| crystal | space group | functional | remark | mixing enthalpy with respect to C2/m FePd$_{4}$Pt$_{4}$ and C2/m FePd$_{4}$Co$_{4}$ [meV per atom] |
|---|---|---|---|---|
| FePd$_{4}$Co$_{2}$Pt$_{2}$ | C2/m | HSE | doubtful: it includes the strain energy of another functional's geometry | -75.99 |